When Ir2GeSi (P21/m, monoclinic) is calculated with PET-OMat-S (machine-learned potential), the volume is 15.3 Å³ per atom.
We ran PET-MAD-S 1.6 (machine-learned potential) on Zr3WSi4 (Pm, monoclinic) and found that its volume is 16.5 Å³ per atom.